Simulation summary

HSE06 hybrid DFT predicts that a F(O)-Mg(In) pair in bixbyite diindium trioxide (charge +1, spin 1/2, on the In site with 6 O at a mean 2.18 Å, about C1 symmetry, nucleus: In with 6 O at 2.14 to 2.19 Å, 2.19 Å from the atom with the most spin) has an e²Qq/h of ¹¹⁵In of -94.5 MHz, a quadrupolar asymmetry parameter η_Q of 0.09, an atomic spin population (Voronoi partitioning) of -0.009 electrons, a PAW-sphere s spin population of the atom of -0.005 electrons, a p-orbital spin population in the atom's PAW sphere of -0.007 electrons and a d-orbital spin population in the atom's PAW sphere of -0.001 electrons.
r2SCAN on HSE06 geometries predicts that a Zn(Ga) center in InGaZnO₄ (indium gallium zinc oxide) [P2/m] (Ga and Zn ordered in rows, charge +1, spin 1, about Cs symmetry, nucleus: In with 6 O at 2.14 to 2.24 Å, 3.28 Å from the atom with the most spin, mean of 2 alike) (remark: a mean over unlike nuclei or directions) has an e²Qq/h of ¹¹⁵In of 144 MHz and an atomic spin population (Voronoi partitioning) of -0.002 electrons.